First-principles data

[r²SCAN] monoclinic ZrO2 (P21/c), Si on Zr's site: distance from the Si atom to its nearest neighbour, O (charge 0) = 1.65 Å, displacement of the Si atom from the lattice site (charge 0) = 0.54 Å, distance from the Si atom to its nearest neighbour, O (charge -1) = 1.68 Å, displacement of the Si atom from the lattice site (charge -1) = 0.59 Å, distance from the Si atom to its nearest neighbour, O (charge -2) = 1.76 Å, displacement of the Si atom from the lattice site (charge -2) = 0.49 Å
[DD-RSH-CAM] HfZrO4 (P-1), Si atom occupying a Zr lattice site, an ordered alloy: distance from the Si atom to its nearest neighbour, O (charge +4) = 1.67 Å, displacement of the Si atom from the lattice site (charge +4) = 0.58 Å, distance from the Si atom to its nearest neighbour, O (charge +2) = 1.64 Å, displacement of the Si atom from the lattice site (charge +2) = 0.65 Å, distance from the Si atom to its nearest neighbour, O (charge 0) = 1.63 Å, displacement of the Si atom from the lattice site (charge 0) = 0.54 Å
[r²SCAN] α-quartz GeO2, Si atom occupying a Ge lattice site (remark: this charge state isn't settled): distance from the Si atom to its nearest neighbour, O (charge +1) = 1.60 Å, displacement of the Si atom from the lattice site (charge +1) = 0.10 Å
[r²SCAN] rhombohedral YOF (R-3m), Si at an interstitial site (remark: this charge state isn't settled): distance from the Si atom to its nearest neighbour, O (charge -3) = 1.78 Å